DFT results

r²SCAN gives As_Ir at the (111) intrinsic stacking fault in Ir [Fm-3m] (remark: not checked against measurements) a segregation energy at the site closest to the fault plane (negative = bound) of -0.329 eV.
r²SCAN predicts that Zr_In at the (0001) I1 stacking fault in InN [P6_3mc] (charge state +1) (remark: not checked against measurements) has a dopant segregation energy at the site closest to the fault plane, taken from the side of the polar fault with the lower dopant energy, negative values meaning segregation is favored of 0.043 eV and a minimum segregation energy over sites near the planar fault, for the side of the polar fault on which the defect has the lower energy, negative if bound to the fault of 0.004 eV.
PBEsol on rescaled r2SCAN geometries (VASP) predicts that Sn substituting for Ga at the (111) coherent twin boundary in GaAs [F-43m] (rotational twin, charge state +1) (remark: not checked against measurements; uncertain by about 0.005 eV from the potential step across the fault) has a dopant segregation energy at the site closest to the fault plane, taken from the side of the polar fault with the lower dopant energy, negative values meaning segregation is favored of -0.028 eV.
r2SCAN (VASP) gives substitutional Zr on the Si site at the (4,4) quadruple Shockley stacking fault on the (0001) plane in SiC [P6_3mc] (4H polytype, Zhdanov notation read towards the Si face, charge state 0) (remark: not checked against measurements) a ΔE_seg = E(site nearest fault plane) − E(bulk cubic site) of 0.246 eV and a minimum segregation energy over sites near the fault (with respect to the cubic site in the bulk, negative for attraction) of 0.011 eV.
PBEsol on rescaled r2SCAN geometries (VASP) predicts that Zr substituting for In at the (111) coherent twin boundary in InP [F-43m] (rotational twin, charge state +1) (remark: not checked against measurements; uncertain by about 0.005 eV from the potential step across the fault) has a dopant segregation energy at the site closest to the fault plane, taken from the side of the polar fault with the lower dopant energy, negative values meaning segregation is favored of -0.051 eV.
r²SCAN predicts that Co_Ag at the (111) intrinsic stacking fault in Ag [Fm-3m] (remark: not checked against measurements) has a segregation energy at the site closest to the fault plane (negative = bound) of 0.081 eV and a minimum segregation energy among sites near the fault, negative if attractive of 0.001 eV.
r²SCAN predicts that interstitial hydrogen atom at an I₁-type stacking fault on (0001) in GaN [P6_3mc] (charge state +1) (remark: not checked against measurements) has a minimum segregation energy over sites in the planar fault, for the side of the polar fault on which the defect has the lower energy, negative if bound to the fault of 0.026 eV and a minimum segregation energy over sites near the planar fault, for the side of the polar fault on which the defect has the lower energy, negative if bound to the fault of -0.021 eV.
r²SCAN gives Li substituting for Rh at the (111) coherent twin boundary in Rh [Fm-3m] (remark: not checked against measurements) a segregation energy at the site closest to the fault plane (negative = bound) of -0.123 eV.